DFT results

[r²SCAN] 4H-silicon carbide, Re dopant on a Si site (Re(Si)), site 2b, first coordination shell 4 × C, average site–C distance 1.89 Å (remark: the spin is unsure): unpaired electron count at charge +3 = 0.0, unpaired electron count at charge +2 = 1, unpaired electron count at charge +1 = 2, unpaired electron count at charge 0 = 1, unpaired electron count at charge -1 = 0.0, Re site-projected magnetic moment inside the PAW augmentation sphere, defect charge +2 = 0.75 μ_B
[r²SCAN] HZO (HfZrO4) [P-1], Ti dopant on a Hf site (Ti(Hf)), alloy with an ordered atomic arrangement (remark: the spin is unsure): unpaired electron count at charge 0 = 0.0, unpaired electron count at charge -1 = 1, unpaired electron count at charge -2 = 2, Ti site-projected magnetic moment inside the PAW augmentation sphere, defect charge -1 = 0.86 μ_B, Ti site-projected magnetic moment inside the PAW augmentation sphere, defect charge -2 = 1.39 μ_B
[r²SCAN] corundum-type gallium oxide, Ti dopant on a Ga site (Ti(Ga)): unpaired electron count at charge +1 = 0.0, unpaired electron count at charge 0 = 1
[r²SCAN] monoclinic zirconia [P21/c], Ce dopant on a Zr site (Ce(Zr)): unpaired electron count at charge +2 = 0.0, unpaired electron count at charge 0 = 0.0, unpaired electron count at charge -1 = 1, Ce site-projected magnetic moment inside the PAW augmentation sphere, defect charge -1 = 0.89 μ_B
[r²SCAN] cubic boron arsenide [F-43m], interstitial Fe atom (Fe(i)) (remark: a lower state may be missing): unpaired electron count at charge +1 = 3, unpaired electron count at charge 0 = 2, Fe site-projected magnetic moment inside the PAW augmentation sphere, defect charge +1 = 2.32 μ_B, Fe site-projected magnetic moment inside the PAW augmentation sphere, defect charge 0 = 1.82 μ_B
[r²SCAN] ceria (CeO2) [Fm-3m], Mg on Ce's site (remark: the spin is unsure): unpaired electron count at charge +3 = 1, unpaired electron count at charge +2 = 0.0, unpaired electron count at charge +1 = 1, unpaired electron count at charge 0 = 0.0, unpaired electron count at charge -2 = 0.0
[r2SCAN+rVV10] 3R-molybdenum disulfide, interstitial As atom (As(i)) (remark: the spin is unsure; a lower state may be missing): unpaired electron count at charge +3 = 0.0, unpaired electron count at charge +2 = 1, unpaired electron count at charge -1 = 0.0, As site-projected magnetic moment inside the PAW augmentation sphere, defect charge +2 = 0.19 μ_B
[r²SCAN] fluorite calcium fluoride, vanadium dopant on a Ca site: unpaired electron count at charge +3 = 0.0, unpaired electron count at charge +2 = 1, unpaired electron count at charge +1 = 2, unpaired electron count at charge 0 = 3, unpaired electron count at charge -1 = 4, unpaired electron count at charge -3 = 4
[r²SCAN] ScAl7N8 [Cm], interstitial Ti atom (Ti(i)), alloy with an ordered atomic arrangement (remark: the spin is unsure; a lower state may be missing): unpaired electron count at charge +4 = 0.0, unpaired electron count at charge +3 = 1, unpaired electron count at charge +2 = 2, unpaired electron count at charge +1 = 3, unpaired electron count at charge -1 = 1, unpaired electron count at charge -3 = 1
[r²SCAN] hexagonal germanium dioxide, Y dopant on a Ge site (Y(Ge)) (remark: the spin is unsure): unpaired electron count at charge +3 = 2, unpaired electron count at charge +1 = 0.0, unpaired electron count at charge 0 = 1, unpaired electron count at charge -1 = 0.0, Y site-projected magnetic moment inside the PAW augmentation sphere, defect charge +3 = 0.01 μ_B
[r²SCAN] bixbyite indium oxide, Na dopant on an In site (Na(In)), Wyckoff 24d, CN = 6 (O), d_avg = 2.19 Å: unpaired electron count at charge 0 = 0.0, unpaired electron count at charge -1 = 1, unpaired electron count at charge -2 = 0.0
[r2SCAN+rVV10] hexagonal boron nitride, Sb dopant on a B site (Sb(B)): unpaired electron count at charge +2 = 0.0, unpaired electron count at charge +1 = 1, unpaired electron count at charge 0 = 0.0, unpaired electron count at charge -2 = 0.0, Sb site-projected magnetic moment inside the PAW augmentation sphere, defect charge +1 = 0.20 μ_B
[r²SCAN] CuAu-ordered GaAlAs2 [P-4m2], C on Ga's site, an ordered alloy: unpaired electron count at charge +1 = 0.0, unpaired electron count at charge 0 = 1, unpaired electron count at charge -1 = 0.0, C site-projected magnetic moment inside the PAW augmentation sphere, defect charge 0 = 0.14 μ_B
[r²SCAN] Pb2ZrTiO6 [R3m], Hf on Ti's site: unpaired electron count at charge +1 = 1, unpaired electron count at charge 0 = 0.0
[r²SCAN] cubic SrTiO3 [Pm-3m], interstitial N (remark: the spin is unsure; a lower state may be missing): unpaired electron count at charge +3 = 0.0, unpaired electron count at charge +2 = 1, unpaired electron count at charge +1 = 0.0, unpaired electron count at charge 0 = 1, unpaired electron count at charge -1 = 0.0
[r²SCAN] silicon (Si), Ba at a substitutional site (Ba(Si)) (remark: the spin is unsure): unpaired electron count at charge +1 = 1, unpaired electron count at charge 0 = 0.0, unpaired electron count at charge -1 = 1, Ba site-projected magnetic moment inside the PAW augmentation sphere, defect charge +1 = 0.03 μ_B, Ba site-projected magnetic moment inside the PAW augmentation sphere, defect charge -1 = 0.01 μ_B